First-principles data

PET-OMAD-S (machine-learned potential) gives TiV2 (space group P63/mmc) a wavenumber of the lowest-lying optical phonon at the Brillouin zone centre (negative if imaginary) of 83.71 cm^-1.
hybrid DFT (HSE06) gives YCuSnS3 (space group Ama2) a computed band-gap energy of 2.10 eV.
DFT (LDA) gives InSnSe3 (space group P-1) a density of states within about 0.2 eV of the Fermi energy of 0.264 states/eV per atom.
r2SCAN+SOC predicts that a (100)-oriented surface of Ru5Ir4 (space group I4/mmm) (film 16.1 angstroms in thickness) has a vacuum work function of 4.54 eV.
Experiment gives bulk VC0.5 (alloy, orthorhombic, Pbcn) a band gap of 0 eV (a metal, no gap). hybrid DFT (HSE06) gives a (001)-oriented surface of orthorhombic CV2 (film 5.0 angstroms in thickness) a computed band-gap energy of 0.00 eV.
DFT-PBEsol predicts that TlHBr2 (space group I4/mcm) has a mean atomic volume of 26.7 Å³/atom.
DFT-PBEsol gives WCo3 (space group I4/mmm) a length of lattice vector a of 3.550 Å, a c-axis lattice parameter of 14.23 Å, a ρ of 13.36 g/cm^3, a mean distance to the closest neighbouring atom of 2.485 Å and a shortest interatomic distance d_min of 2.479 Å.
r2SCAN+SOC gives the neutral point defect Mo_V in VMo2 (space group Cmcm) (Mo-rich environment, 36 atoms per supercell) (remark: doubtful: it includes the strain energy of another functional's geometry) a formation enthalpy of -0.13 eV.
vdW-DF-cx gives TiIr2In (space group I4/mmm) (remark: doubtful: it includes the strain energy of another functional's geometry) a formation energy from the elements of -0.58 eV atom⁻¹.
DFT (r2SCAN) gives the (11-20) surface of SrAgP (space group P63/mmc) (4.4 Å film) a computed band-gap energy of 0.77 eV.
r2SCAN-L predicts that In3Ga3N5As (space group Cm) has a density of states within about 0.4 eV of the Fermi energy of 0.075 states/eV per atom.
DFT (r2SCAN) predicts that a (10-10)-oriented surface of CsSnBi (space group P63mc) (film 11.9 angstroms in thickness) has a mean distance to the closest neighbouring atom of 3.286 Å, a height difference between the highest and lowest nuclei in the film of 11.35 Å and a shortest interatomic distance d_min of 2.922 Å.
r2SCAN+SOC predicts that MgSc3Ir2 (space group P4/mmm) has a density of states within about 0.4 eV of the Fermi energy of 0.455 states/eV per atom.
hybrid DFT (HSE06) predicts that the (100) surface of K2LiScCl6 (space group I4/m) (10.3 Å film) has an ionisation energy of 7.87 eV.
hybrid DFT (HSE06) predicts that HfZrTiPd2Ni2As4 (space group Pm) has a computed band-gap energy of 0.00 eV.
In experiments on AuSn4 (η, Aea2), the formation enthalpy is -38.7 kJ/mol, or -0.0802 eV/atom (273 K). SCAN predicts that η-AuSn4 (space group Ccce) (remark: doubtful: it includes the strain energy of another functional's geometry) has a formation energy from the elements of -0.05 eV atom⁻¹.